Calculated properties

rock-salt barium telluride [Fm-3m] | r²SCAN | mean phonon thermal conductivity κph at a temperature of 300 K: 8.681 W m⁻¹ K⁻¹ | mean κ_lat of the monoisotopic crystal at room temperature: 8.992 W m⁻¹ K⁻¹
trigonal TiNbSi3C5 [P3m1] | PBEsol+SOC | electronic density of states near the Fermi level (within about 0.2 eV): 0.418 states/eV per atom
tetragonal TaCuAl [P4/nmm] | r²SCAN | E_form: -0.1 eV/atom
monoclinic LiAlTe2O8 [C2/m] | r²SCAN | me*: 0.46 m0
tetragonal Tl2MgSiS4 [I-42m] | r2SCAN+D3(BJ)-ATM+SOC | hole effective mass (harmonic mean over directions): 0.666 m0
tetragonal Ru2GeZn [P4/mmm] | r2SCAN+rVV10 | E_form: -0.1 eV/atom
Mn2FeCoAs8 [C2/m] | MACE-MPA-0 (machine-learned potential) | G_Hill: 83.13 GPa | Young's modulus (Voigt–Reuss–Hill average): 199.6 GPa | frequency of the highest optical mode at Γ in the computed cell: 261.2 cm^-1 | ΔE_mix vs. P2/m MnFeAs4 and P2/m MnCoAs4: -0.080 meV per atom | Hill-averaged Poisson ratio: 0.201 | longitudinal sound velocity vl (polycrystalline): 5.524 km/s
YZrCu2Ge2 [P-6m2] | PET-MAD-S 1.6 (machine-learned potential) | bulk elastic modulus: 114 GPa
tetragonal Sr2LaCu [P4mm], in the Ca2LaCu lattice | PBEsol+SOC | computed bandgap energy: 0.0 eV
orthorhombic Nb2TiMo [Cmm2], in the Nb2WMo lattice | HISS | computed bandgap energy: 0.0 eV
tetragonal Mo2Ru [I4/mmm] | HSEsol | volume per atom: 15 A^3/atom
LaGaAl [P-6m2] | r²SCAN | ρλ perpendicular to the c-axis: 16.68 10⁻¹⁶ Ω m² | (ρλ)_c: 21.90 10⁻¹⁶ Ω m²
orthorhombic rubidium hydrogen sulfide [Cmcm], +2% (001) biaxial strain | r²SCAN | softest optical mode frequency at q = 0 (negative if unstable): 46.77 cm^-1 | average ε∞: 2.655 | n∞ (orientational average): 1.629
rhombohedral In3Ga2P2As3 [R3m] | HSE06 | computed minimum vertical band gap: 0.677 eV | hole effective mass (harmonic mean over directions): 0.129 m0
Co2Fe3 [C2/m], -2.4% biaxial strain in the (001) plane | r²SCAN | electronic density of states near the Fermi level (within about 0.2 eV): 0.458 states/eV per atom | degree of spin polarisation around EF: -40.06 % | highest spin moment of any atom: 2.829 μ_B | energy relative to the unstrained structure: 18.18 meV per atom | average in-plane stress (tensile positive): -10.72 GPa
α-germanium, 3 GPa | PET-OMAD-S (machine-learned potential) | mean phonon thermal conductivity κph at a temperature of 300 K: 46.25 W m⁻¹ K⁻¹ | mean κ_lat of the monoisotopic crystal at room temperature: 51.75 W m⁻¹ K⁻¹ [experiment: Ge (cubic, Fd-3m) at ambient pressure: thermal conductivity 0.58 W/(cm K) (300 K)]